formula; symmetry; case; lab value; method; ν_H; polycrystalline longitudinal sound velocity [km s⁻¹]; polycrystalline shear wave velocity [km s⁻¹]; θ_D from the mean sound velocity [K]
rock-salt HfC; Fm-3m; at 8 GPa; "HfC (Fm-3m) at ambient pressure: Poisson's ratio 0.18 (298 K); HfC (NaCl type, Fm-3m) at ambient pressure: Debye temperature 552 K (from elastic constants)"; DFT (PBEsol); 0.208; 6.504; 3.949; 569.8
BN; F-43m; at 20 GPa; "BN (cubic, F-43m) at ambient pressure: Poisson's ratio 0.15, longitudinal speed of sound 16365 m/s, or 16.365 km/s (polycrystal, sintered single-phase compact); BN (zinc blende, F-43m) at ambient pressure: transverse speed of sound 11200 m/s (orientational average, inelastic X-ray scattering); BN (zincblende, F-43m) at ambient pressure: Debye temperature 1700 K"; DFT (PBEsol); 0.148; 16.65; 10.70; 1971